With DFT-r2SCAN, we obtain for a Ga atom (bonded to 4 O; 2.57 Å from the defect) at interstitial H (charge +1; as a hydroxyl; nearest metals In at 2.5 Å, Ga at 2.6 Å, Ga at 2.7 Å, Zn at 2.7 Å and In at 3.0 Å) in InGaZnO4 (amorphous) (remark: such values missed their lab check; a learned potential made the glass) a quadrupole coupling C_Q of ⁷¹Ga of -18.4 MHz and a field-gradient asymmetry η of 0.70.